DFT results

Crystal; Space group; System; Functional; Remark; Result
gaseous Sc(OH)(OiPr)2⁻; -; doublet, anion of: hydroxodiisopropoxoscandium; ωB97X-D3(BJ); -; "q_Hirshfeld(Sc) 0.16 e; Hirshfeld partial charge of the OH fragment -0.36 e; Hirshfeld charge on each isopropoxo ligand -0.41 e; unpaired spin population on scandium from Hirshfeld analysis 0.92; Hirshfeld spin population of the OH ligand 0.02; Hirshfeld spin population on each isopropoxo ligand 0.03"
non-crystalline In–Ga–Zn oxide with [In]:[Ga]:[Zn] = 3:2:1; -; "O atom (bonded to 3 In and 1 Zn; 2.69 Å from the defect) at an O vacancy (charge 0; the missing O was bonded to 3 In; nearest metals In at 1.7 Å, In at 2.0 Å, In at 2.3 Å, Ga at 3.0 Å and Ga at 3.5 Å)"; r2SCAN; "not checked against measurements; a learned potential made the glass; with the core hole its sign may differ"; "initial-state O 1s binding energy relative to the average for oxygen in the defect-free film -0.60 eV; initial-state ΔBE(O 1s) vs. the same atom without the defect 0.14 eV"
α-cristobalite SiO2(101) surface with 4.9 single silanol groups per nm²; -; "band of the Hf-O stretch of OH bonded to Hf (the lower in wavenumber of 2 such; one mode per cell) at the reacting site after the step O-HfCl2(OH)* + H2O → O-HfCl(OH)2* + HCl (earlier: HfCl4 binds at O-H and loses Cl as HCl, then H2O replaces the grafted group's Cl with OH, releasing HCl), in-plane cell area of 1.6 nm²"; PBEsol; "not checked against measurements; the product may have lower forms; rough, from few k-points"; I_IR per cell (in-plane, x + y) 230 km/mol
[RuO(SO4)(H2O)4] species in an aqueous medium; -; "octahedral, triplet, ligand bound by 1 sulfuryl O; ligand, in any protonation state: sulfate"; B3LYP-D4/C-PCM with 12 explicit outer waters; -; "average Ru–O bond length to the ligand's sulfuryl O atoms 2.075 Å; d_avg(Ru=O) 1.747 Å; mean Ru–O(water) bond distance 2.112 Å; number of H-bonds donated to outer-shell waters 6; no. of H-bonds accepted from outer H₂O 6"
aqueous-phase Ge–Ge cleavage reaction of Ge(OH)F2-GeH3 (a cluster model for Ge) with HF; -; plus 3 explicit H2O, etchant conc. 1 M, proceeding associatively; LC-ωPBE-D3(BJ)/SMD//B3LYP-D4; "this method missed its lab check; ωB97M-V's barriers for Ge and SiGe are far above those from measured etch rates"; "maximum Gibbs energy rise from the reactants or any minimum to a later transition state at 25 °C 202.3 kJ/mol; log10 of the Eyring rate constant per bond (s⁻¹) at 25 °C and 1 M etchant -22.7"
InSb (F-43m) with Si replacing 6.25% of the In atoms (9.0×10²⁰ cm⁻³); -; periodic impurity array (q = 0), undoped r2SCAN+rVV10 latt. params., w/o SOC; r2SCAN; "the same calculation in HSE06 missed its lab check; the sampled k-points may miss some valleys"; "increase in the optical gap ΔE_g,opt (undoped host, equal electron density in jellium) 1.145 eV; optical effective mass of the undoped host with the same number of electrons added in a jellium background 0.204 m_0; bare free-carrier plasmon energy of the impurity-free host with the same number of added electrons in jellium 2.47 eV"
interstitial O near the a-HfO2/a-Al2O3 interface; -; 3.1 Å from interface 1 in a-HfO2, coordinated by 2 Hf and 1 O in the +2 charge state and by 3 Hf in the -2 charge state; HSE06; "one site in one model; a metastable level; the glass itself may hold the carrier; includes a wider rearrangement of the stack; the defect moves or rebonds away from this site; not converged with the cell's size; this method missed its lab check; includes rebonding"; "unrelaxed trap level (+1 → 0, initial-state geometry) above the valence band top of amorphous HfO2 2.68 eV; Franck-Condon shift in the final state of the +1 → 0 charge transition 2.13 eV; mass-weighted distortion ΔQ (+1/0) 33.6 amu^½ Å"
bare β-Si3N4(0001); -; "reaction WF5* → WF4* + F* (further dissociation; following WF6 → WF5* + F*; the grafted W is bonded to three N of the surface), 1.50 nm² cell"; r2SCAN+rVV10; the starting surface has a lower form; "ZPE contribution to the activation energy -0.02 eV; zero-point correction to ΔE_rxn 0.00 eV"
fluorinated wurtzite ZnO(10-10) with 11.9 F per nm²; -; "O atom (bonded to Ru; one of 3 alike) of intact adsorbed RuO4, adsorption density 0.75 nm⁻²"; PBEsol ΔSCF on r2SCAN+rVV10 geometries; "not checked against measurements; the surface is metastable, as it has a lower form; less sure, as electrons probably drifted into a level that the hole pulls down"; O 1s BE shift (reference: O attached to Ru in RuO4 vapor) -1.41 eV
LiF(100); -; ligand transfer F* + SnCl2 → Cl* + SnFCl, which hands Cl to a top Li atom (originally bonded to 5 F), 1.18 nm² cell; HSE06-D3(BJ)//r2SCAN+rVV10; not checked against measurements; "binding energy of the reactant on the surface before reaction (negative if bound) -1.22 eV; energy change of reaction at infinite separation of reactants and products, using the lowest-energy form of the surface found 0.44 eV"
amorphous GaZnO_x (Ga/Zn = 2/1); -; "O atom (bonded to 2 Ga and 1 Zn; 3.29 Å from the defect) at an O vacancy holding one H (charge +1; as H on metal; the missing O was bonded to 2 Ga and 2 Zn; nearest metals Ga at 2.2 Å, Zn at 2.4 Å, Ga at 2.4 Å, Zn at 2.6 Å and Ga at 3.5 Å)"; r2SCAN; "not checked against measurements; a learned potential made the glass; without the cell's charged background, about 0.2 eV higher per unit of positive charge; with the core hole its sign may differ"; "initial-state O 1s binding energy relative to the average for oxygen in the defect-free film 0.22 eV; initial-state ΔBE(O 1s) vs. the same atom without the defect 0.25 eV"
La on Zr's site in a stack of amorphous ZrO2 between TiN(001) electrodes with 5.2 more O per nm²; -; 2.7 Å from the electrode's outer plane at interface 1, at a site bonded to 1 N + 6 O, 8.6×10¹³ per cm²; HSE06; "one site in one model; only its sign was checked against measurements"; change in electron barrier height, ΔΦ_B,n (positive = higher EWF) 0.06 eV
non-crystalline In–Ga–Zn oxide with [In]:[Ga]:[Zn] = 1:3:6; -; "metal with a share of the trapped electrons at interstitial H (charge -1; with two electrons trapped on metals)"; LAK ΔSCF on r2SCAN geometries; "not checked against measurements; a learned potential made the glass; without the cell's charged background, about 0.2 eV higher per unit of positive charge; some sites may ionize in a larger cell; some sites include a lasting rearrangement of the glass; most sites are probably less stable than at charge +1"; "Ga 2p BE shift vs. the defect-free film's Ga mean (average of 11 Ga sites) -0.53 eV; lowest Ga 2p binding energy shift among 11 Ga sites with respect to the Ga average in the defect-free film -0.94 eV; ΔBE(Ga 2p) relative to the Ga mean in the defect-free film (max of 11 Ga sites) -0.31 eV"
an adlayer of OH on Ir(100); -; 1.19 nm² cell; rev-vdW-DF2; at best metastable in rev-vdW-DF2; integral formation energy per adsorbate at 15.1 nm⁻², H2O(g)/H2(g) references 0.05 eV
H elimination from cyclo[C(CH3)(SiH2)CHCHCHCH]* to cyclo[C(CH3)(SiH)CHCHCHCH]* + H* on HfSi(210) with Si termination (axes b < c < a); -; -; harmonic transition-state theory on r2SCAN+rVV10//rev-vdW-DF2; the same calculation in rev-vdW-DF2 missed its lab check on barriers; "log₁₀ of the forward rate constant k_f (s⁻¹) at 200 °C 10.6; log₁₀ of the forward rate constant k_f (s⁻¹) at 300 °C 11.3; log₁₀ of the forward rate constant k_f (s⁻¹) at 400 °C 11.7; log10 of the site-normalized backward rate constant in s⁻¹ at unit coverages, 300 °C 10.4"
magnesium- and titanium-codoped wurtzite AlN, with 8.33% and 8.33% of cation sites occupied, respectively; -; (0001) thin film, -1% epitaxial strain, one Al40Mg4Ti4N48 SQS supercell, lowest unconstrained path found for ferroelectric switching of 48 f.u.; r2SCAN; not checked against measurements; activation barrier for ferroelectric switching 79.9 meV per formula unit
Si2N2O; Cmc21; F on O's site next to N on O's site, charge +1, spin 1/2, about Cs symmetry, nucleus: Si with 3 N at 1.68 Å and 1 F at 1.78 Å, 3.17 Å from the atom with the most spin, mean of 2 alike; PBEsol on HSE06 geometries; -; N↑ − N↓ in the atom's Voronoi cell 0.002 electrons
an extra Ar atom in amorphous Ti37Al27C36; -; in one cell, at the highest saddle of the easiest endless path, with nearby atoms Al 2.55, Al 2.60, Al 2.65, Al 2.85, Al 3.07, Al 3.11, Al 3.22, Ti 3.45, Ti 3.56 Å away, without zero-point energy; r2SCAN; "not checked against measurements; for H in metallic glasses such barriers are mostly above the measured ones; a learned potential made the glass"; activation energy of permeability per atom relative to Ar gas 6.66 eV
Nb2N; P-31m; La migration by the vacancy mechanism, on Nb's site, paired with a vacancy of Nb; r2SCAN; -; "net atomic charge of La from Bader analysis, lowest-energy state 1.09 e; La magnetic moment in the lowest-energy configuration 0 Bohr magnetons; relaxation volume in the lowest-energy state 1.7 Å³; shortest La-N distance in the lowest-energy state 2.68 Å; shortest La-Nb distance in the lowest-energy state 2.80 Å"
V_N–H pair near the SiO2/GaN heterointerface on the polar faces; -; 1.3 Å inside GaN from interface 1, SiO2/GaN on the (0001) Ga face; HSE06; "one site in one model; the defect moves or rebonds away from this site; includes a wider rearrangement of the stack; its depth differs with its charge; not checked against measurements"; "H binding energy at fixed charge state q = +1 (free-atom reference, positive = bound) 1.82 eV; H binding energy at fixed charge state q = 0 (free-atom reference, positive = bound) 3.28 eV; energy cost of removing the bound H as a free atom with E_F at the conduction band edge of GaN 3.09 eV"
the third transition state in the aqueous cleavage of the Ge-Ge bond of GeH(OH)2-GeH3 (a cluster model of germanium) by NH2O⁻; -; "3 further explicit waters, etchant at 1 mol/L, associative path; at this point: H transfer"; ωB97M-V/SMD//B3LYP-D4; -; "IAO charge on the central Ge atom 1.44 e; partial charge on the leaving germanium from intrinsic atomic orbital analysis -0.07 e"
decomposition of SiH3Cl* into SiH3* and Cl* over Si-terminated C54 TiSi2(111) with CH3 preadsorbed at 10.3 × 10¹⁴ cm⁻²; -; in-plane cell area 1.36 nm²; RPBE//rev-vdW-DF2; "the layer has a lower arrangement that the search missed; the surface itself rearranges; counts from the reactant's rearranged layer; the top may be too high, as its layer is in a higher form than the reactant's; may include a further rebuilding of the surface; the barrier may be too low, as DFT didn't follow the whole path"; TS energy vs. gas-phase reactant 3.56 eV
F occupying the oxygen site in amorphous 1:4:1 In-Ga-Zn oxide; -; O position with first-shell Ga at 1.81, 1.93, 1.94 Å in the undefected host, E_F at the CB minimum, (1/2)F2 and (1/2)O2 as energy references; HSE06; "a learned potential made the glass; not checked against measurements; one site in one model"; formation energy in charge state +1 -0.29 eV
amorphous InZnO_x (In/Zn = 1/5); -; "O atom (neighbours Zn at 1.89 Å (which has 3 O), Zn at 1.98 Å (4 O), Zn at 2.13 Å (4 O), Zn at 2.15 Å (4 O); 1.61 Å from the defect) at an O vacancy (charge +2; the missing O was bonded to 4 Zn; nearest metals Zn at 1.9 Å, Zn at 1.9 Å, Zn at 2.1 Å, Zn at 2.3 Å and Zn at 3.4 Å)"; HSE06 ΔSCF on r2SCAN geometries; "not checked against measurements; a learned potential made the glass; includes a lasting rearrangement of the glass; without the cell's charged background, about 0.2 eV higher per unit of positive charge"; O 1s XPS binding energy shift vs. the mean over O atoms in the defect-free film 0.70 eV
MoSi2; -; [1-10]-oriented step edge on the (110) face, C11b structure, unreconstructed single-layer step from the (3 3 -2) vicinal with 11.7 Å terraces, PBEsol lowest-energy edge termination at midway chemical potentials, least-coordinated atom Si (5 neighbours), 1 extra Si per period relative to the crystal and its terraces, for the Si atom with 7 neighbours within 3.13 Å; PBEsol; -; "outward displacement from the bulk position normal to the vicinal surface -0.06 Å; average bond length change relative to bulk -1.5 %"
TiSi; Pnma, orthorhombic; antimony impurity atoms dissolved, chemical potentials bounded by the elemental phases or spontaneous vacancy formation, competing compounds not considered; optB86b-vdW on r2SCAN geometries; not checked against measurements; "activation energy for interstitial diffusion at equilibrium under Ti-rich conditions, referenced to the most stable site 7.35 eV; activation energy for interstitial diffusion at equilibrium under Si-rich conditions, referenced to the most stable site 5.80 eV"
AlN(10-10) with OH singly capping each uppermost Al and H singly capping each uppermost N, 2.2 OH per nm² of which are substituted by Br; -; reaction OH(surface) + HBr(g) → Br(surface) + H2O(g), surface area of 0.93 nm² per cell; HSE06//r2SCAN+rVV10; "not checked against measurements; the starting surface has a lower form"; "avg. reaction energy, zero to current coverage -0.11 eV; avg. reaction energy, initial coverage 1.1 nm⁻², final coverage as stated -0.07 eV"
Mg at the Σ11 (332)[1-10] symmetric tilt grain boundary in fcc Al; -; one solute atom per 1.12 nm²; RPBE; only its sign in r2SCAN was checked against measurements; ΔW_sep per solute atom (Rice-Wang), solute at the most stable site of either fracture surface, negative for embrittlement -0.21 eV
amorphous GaZnO_x (Ga/Zn = 5/1); -; "O atom (bonded to 3 Ga; 3.20 Å from the defect) at an O vacancy (charge +2; the missing O was bonded to 3 Ga; nearest metals Ga at 1.6 Å, Ga at 2.2 Å, Ga at 2.6 Å, Ga at 3.3 Å and Ga at 3.4 Å)"; LAK on r2SCAN geometries; "such values missed their lab check; a learned potential made the glass; includes a lasting rearrangement of the glass"; ¹⁷O quadrupolar coupling constant C_Q 4.15 MHz
tetragonal P42/nmc Hf0.5Zr0.5O2 with Al and Mo substituting 12.5% and 6.25% of the cations, respectively; -; σ = 0, single SQS configuration, Hf13Zr13Al4Mo2O64; PBEsol; "not checked against measurements; the tetragonal cell is distorted, and is tetragonal only on average"; "smallest of the three pseudocubic lattice parameters 5.019 Å; length of the middle pseudocubic axis 5.033 Å; longest pseudocubic axis 5.204 Å"
N2O* → N2* + O* on Ru(0001) with 3.1 Me-amd per nm²; -; 1.59 nm² cell, Me-amd: N,N'-dimethylacetamidinate; harmonic transition-state theory on optB88-vdW//rev-vdW-DF2; "the same calculation in rev-vdW-DF2 missed its lab check on clean surfaces' barriers; the saddle has no imaginary mode on a rigid slab; the saddle is mainly another motion than the bond's breaking"; "log₁₀ of the forward rate constant k_f (s⁻¹) at 200 °C 11.5; log₁₀ of the forward rate constant k_f (s⁻¹) at 300 °C 11.7; log₁₀ of the forward rate constant k_f (s⁻¹) at 400 °C 11.9; log10 of the site-normalized backward rate constant in s⁻¹ at unit coverages, 300 °C -14.3; log10 of the probability of reaction per impinging gas molecule at 300 °C, provided the layer does not block it 0.0"
InP(110) clean surface; -; reaction MeOH → OMe* + H* (dissociative adsorption), A = 1.47 nm² per surface cell; transition-state theory on rev-vdW-DF2//r2SCAN+rVV10; r2SCAN+rVV10 missed its lab check on barriers; "base-10 logarithm of the rate constant (s⁻¹) at 300 °C, with the adsorbed state as the initial state 1.9; base-10 logarithm of the rate constant (s⁻¹) at 400 °C, with the adsorbed state as the initial state 3.5"